With OFR2, we obtain for Ir3RhSi4 in Pm a DOS within ~0.4 eV of E_F of 0.368 states/eV per atom.
With HSE03, we obtain for a ScInGa2N4(010) slab in C2/m (t_film = 4.7 Å) a calculated E_gap of 0.0 eV.
Calculations on the Pb_Ga defect in TiCoPdGa in I-4m2 (1 out of 8) with PBEsol yield a DOS within ~0.4 eV of E_F of 0.668 states/eV per atom.
Calculations on Ti3Pt4Si4 in Immm with PBEsol yield a ΔE_f of -0.9 eV atom⁻¹.
With PBEsol, we obtain for the neutral Ge_Si defect (site 3 of 4) in Si2CGe in Pmc2_1 (32-atom cell, chemical potentials of the pure elements) a formation energy E_f of 0.4 eV.
Calculations on MnCo2Ni12 in C2/m with vdW-DF2 yield a magnetization M of 0.9 Bohr magnetons per atom.
Calculations on Y3TiO6 in R3 with MACE-MPA-0 (machine-learned potential) yield a ΔE_f of -3.5 eV atom⁻¹.
Calculations on a Mg2Pd2In3(100) slab in C2/m (t_film = 4.6 Å) with r2SCAN+SOC (remark: doubtful) yield a DOS within ~0.2 eV of E_F of 0.512 states/eV per atom.